First-principles data

SeMoO6 (P4/mmm), 2.5 GPa
functional: PBE
density of states within about 0.2 eV of the Fermi level: 0.435 states/eV per atom

InCu (R-3m)
functional: PBE
density of states within about 0.2 eV of the Fermi level: 0.367 states/eV per atom
mean Fermi velocity: 11.86 10⁵ m/s

Al4TeSeS2 (Fmm2)
functional: PBEsol
remark: doubtful: it relaxed to a cell whose proportions differ from the given one's by over 8%
density of states within about 0.2 eV of the Fermi level: 0.103 states/eV per atom

CuO (P4_2/mmc), (001)-plane biaxial strain: +1%
functional: LDA
density of states within about 0.2 eV of the Fermi level: 0.532 states/eV per atom
mean Fermi velocity: 3.105 10⁵ m/s
energy relative to the unstrained cell: 1.393 meV/atom
mean in-plane stress, positive in tension: 2.086 GPa